DFT results

crystal, space group, case, theory, remark, maximum first-shell bond length around tantalum [Å]
ordered NaTa0.5Nb0.5O3, R3, +2% equibiaxial strain in (0001), DFT-PBEsol, doubtful, 2.059